crystal & symmetry & case & functional & remark & result \\
\hline
HfB2 & P6/mmm, No. 191 & migration of the Nb interstitial & r2SCAN & not checked against measurements & migration energy in the (001) plane 1.75 eV; E_m (3D) 1.84 eV; relative energy of the true interstitial configuration, referenced to the most stable configuration with the atom on a host site 0.49 eV; activation energy for migration as a true interstitial, with no stop on a host atom's site 1.26 eV \\
diffusion of the N self-interstitial along the Σ7 (21-30) twin boundary in WC-type TaN & - & - & PBEsol & not checked against measurements & activation energy for migration along [0001] 1.34 eV; activation energy for migration along [4-510] 3.47 eV; minimum migration barrier over directions, relative to the bulk value -0.88 eV; migration barrier in the easiest direction minus the bulk's, plus the segregation energy -6.63 eV \\
Ta2AlC & P63/mmc, No. 194 & migration of the Mn interstitial & optB86b-vdW on r2SCAN geometries & not checked against measurements & migration energy in the (001) plane 0.33 eV; upper bound on the 3D migration barrier 5.73 eV; dissolution energy of Mn at the rate-limiting saddle point (reference: bulk manganese) 2.29 eV \\
diffusion of the interstitial C along the coincidence interface of Si-terminated NiSi2(111) with Si-terminated 3C-SiC(111) & - & near-coincidence 9:13 cell, rotated through 13.9°, SiC layer under 2.9% and 2.9% in-plane strain & RPBE & the same calculation in r2SCAN missed its lab check; an idealized interface; some host atoms leave their sites in the lowest form & activation energy for migration along [-101] 1.53 eV; activation energy for migration along [1-21] 1.53 eV; minimum migration barrier over directions, relative to the bulk value 1.07 eV; migration barrier in the easiest direction minus the bulk's, plus the segregation energy -0.60 eV \\
diffusion of the pair of substitutional Cl and a vacancy on Ni sites in bulk MnP-type NiSi & - & - & PBEsol & not checked against measurements; the defect's lowest form includes an antisite, and might come apart & migration energy 2.17 eV \\
RuSi & Pm-3m & Na migration by the interstitial mechanism & optB86b-vdW on r2SCAN geometries & not checked against measurements & E_m (3D) 2.94 eV; dissolution energy of Na at the rate-limiting saddle point (reference: bulk sodium) 10.03 eV \\
HfN & Fm-3m & Sb migration by the interstitial mechanism & RPBE on r2SCAN geometries & not checked against measurements & E_m (3D) 3.44 eV; dissolution energy of Sb at the rate-limiting saddle point (reference: bulk antimony) 15.31 eV; relative energy of the true interstitial configuration, referenced to the most stable configuration with the atom on a host site 3.33 eV; activation energy for migration as a true interstitial, with no stop on a host atom's site 0.21 eV \\
diffusion of the pair of substitutional W and a vacancy on Al sites along the Σ3 (112)[1-10] symmetric tilt grain boundary in L12 Al3Sc & - & - & r2SCAN & not checked against measurements & activation energy for migration along [1-10] 2.62 eV; activation energy for migration along [11-1] 2.84 eV; minimum migration barrier over directions, relative to the bulk value 0.28 eV; migration barrier in the easiest direction minus the bulk's, plus the segregation energy -1.07 eV \\
diffusion of the pair of substitutional C and a vacancy on Si sites along the Σ11 (113)[1-10] symmetric tilt grain boundary in fluorite NiSi2 & - & - & PBEsol & not checked against measurements; the defect's lowest form includes an antisite, and might come apart & activation energy for migration along [1-10] 1.75 eV; activation energy for migration along [33-2] 3.00 eV; minimum migration barrier over directions, relative to the bulk value 0.31 eV; migration barrier in the easiest direction minus the bulk's, plus the segregation energy -1.27 eV \\
diffusion of the interstitial O along the coincidence interface of IrAl(110) with Ta-terminated WC-type TaN(0001) & - & matched at 9:16 surface cells, rotated by 5.9°, TaN strained by -0.4% and -4.2% & RPBE & the same calculation in r2SCAN missed its lab check; an idealized interface & activation energy for migration along [001] 2.53 eV; activation energy for migration along [1-10] 2.53 eV; minimum migration barrier over directions, relative to the bulk value 2.29 eV; migration barrier in the easiest direction minus the bulk's, plus the segregation energy -0.86 eV \\
rutile SnO2 & P42/mnm, No. 136 & migration of the Sb interstitial, path: the lowest for long-range travel along one line, charge +3 & r2SCAN & not checked against measurements & migration barrier 1.49 eV; migration volume (positive if pressure raises the barrier) -2.3 Å³; dE_m/dε for in-plane biaxial strain, (001) plane (ε > 0 in tension) 166 meV/%; slope of the hopping barrier versus tensile strain for uniaxial loading along [100] 33 meV/% \\
diffusion of the interstitial H along the (011) twin boundary in C54 TiSi2 & - & with a the shortest axis and c the longest & r2SCAN & not checked against measurements & activation energy for migration along [100] 0.91 eV; activation energy for migration along [01-1] 0.84 eV; minimum migration barrier over directions, relative to the bulk value 0.45 eV; migration barrier in the easiest direction minus the bulk's, plus the segregation energy 0.00 eV \\